Calculated properties

Zn3Si2GeP6 in C2 by MACE-MPA-0 (machine-learned potential) => speed of sound (shear waves, polycrystal) 3.265 km/s, elastic-constant Debye temperature T_D 400.3 K
CuBiO3 in P21/c by DFT (PBEsol) => speed of sound (shear waves, polycrystal) 1.949 km/s, elastic-constant Debye temperature T_D 269.7 K
La2GaAl2Si3 in Pm by PET-MAD-S 1.6 (machine-learned potential) => speed of sound (shear waves, polycrystal) 3.026 km/s, elastic-constant Debye temperature T_D 363.2 K
Pd6MgIn in Cmmm by PET-OMAD-S (machine-learned potential) => speed of sound (shear waves, polycrystal) 2.095 km/s, elastic-constant Debye temperature T_D 282.9 K
Pt4CoNiCu8 in P2/m by EAM (force field) => speed of sound (shear waves, polycrystal) 1.834 km/s, elastic-constant Debye temperature T_D 266.6 K
MnW3Fe2B4 in Amm2 by SevenNet-l3i5 (machine-learned potential) => speed of sound (shear waves, polycrystal) 2.966 km/s, elastic-constant Debye temperature T_D 458.2 K
InAlGa2P3As in Pm by GFN1-xTB (tight binding) => speed of sound (shear waves, polycrystal) 2.807 km/s, elastic-constant Debye temperature T_D 328.2 K
Yb2AgAuIn4 in Amm2 by PET-OMat-S (machine-learned potential) => speed of sound (shear waves, polycrystal) 1.483 km/s, elastic-constant Debye temperature T_D 174.6 K
K2MgZrSe2S2 in P2/m by DFT (PBEsol) => speed of sound (shear waves, polycrystal) 2.730 km/s, elastic-constant Debye temperature T_D 312.6 K
ordered Mg2Si0.25Ge0.75 in Pm-3m by DFT (PBEsol) => speed of sound (shear waves, polycrystal) 3.890 km/s, elastic-constant Debye temperature T_D 460.3 K
MnFePd4Al8 in P2/m by PET-OMat-S (machine-learned potential) => speed of sound (shear waves, polycrystal) 3.118 km/s, elastic-constant Debye temperature T_D 420.3 K
Cd2Zn3Hg3S2Te6 in C2 by SevenNet-0 (machine-learned potential) => speed of sound (shear waves, polycrystal) 1.347 km/s, elastic-constant Debye temperature T_D 143.5 K